First-principles data

ordered Al₁.₅Ga₀.₅PBi (C2) was studied in rev-vdW-DF2 (remark: doubtful: it includes the strain energy of another functional's geometry), where its mixing energy relative to Al₂PBi and Ga₂PBi in the I4̄2d structure equals 1.892 meV per atom.